* homogeneous gas-phase protolytic reaction between WO(NH2)2Cl2 and NH3 producing WO(NH2)3Cl and HCl: transition-state theory with Eckart tunneling on ωB97M-V//ωB97X-D3(BJ) (remark: this method missed its lab check on rates) decadic logarithm of the fraction of reactive collisions in the infinite-pressure limit at 100 °C -9.5, decadic logarithm of the fraction of reactive collisions in the infinite-pressure limit at 200 °C -8.5, decadic logarithm of the fraction of reactive collisions in the infinite-pressure limit at 300 °C -7.8, decadic logarithm of the fraction of reactive collisions in the infinite-pressure limit at 400 °C -7.2
* homogeneous gas-phase protolytic reaction between Ti(CH3)Cl3 and HI producing TiCl3I and CH4: transition-state theory with Eckart tunneling on ωB97M-V//ωB97X-D3(BJ) (remark: this method missed its lab check on rates) decadic logarithm of the fraction of reactive collisions in the infinite-pressure limit at 100 °C -14.6, decadic logarithm of the fraction of reactive collisions in the infinite-pressure limit at 200 °C -12.4, decadic logarithm of the fraction of reactive collisions in the infinite-pressure limit at 300 °C -11.0, decadic logarithm of the fraction of reactive collisions in the infinite-pressure limit at 400 °C -10.0
* gas-phase protolysis Pt(CH3)2(cod) + CH3SH → Pt(CH3S)(CH3)(cod) + CH4, cod: 1,5-cyclooctadiene: transition-state theory with Eckart tunneling on ωB97M-V//ωB97X-D3(BJ) (remark: this method missed its lab check on rates) decadic logarithm of the fraction of reactive collisions in the infinite-pressure limit at 100 °C -20.5, decadic logarithm of the fraction of reactive collisions in the infinite-pressure limit at 200 °C -17.6, decadic logarithm of the fraction of reactive collisions in the infinite-pressure limit at 300 °C -15.5, decadic logarithm of the fraction of reactive collisions in the infinite-pressure limit at 400 °C -14.1
* homogeneous gas-phase protolytic reaction between RuF5 and HCl producing RuClF4 and HF: transition-state theory with Eckart tunneling on ωB97M-V//ωB97X-D3(BJ) (remark: this method missed its lab check on rates; in ωB97M-V at 300 °C it's limited by collisions, so only an upper bound; overstated, as the saddle lies below the reactants) decadic logarithm of the fraction of reactive collisions in the infinite-pressure limit at 100 °C 0.0, decadic logarithm of the fraction of reactive collisions in the infinite-pressure limit at 200 °C 0.0, decadic logarithm of the fraction of reactive collisions in the infinite-pressure limit at 300 °C -0.1, decadic logarithm of the fraction of reactive collisions in the infinite-pressure limit at 400 °C -0.4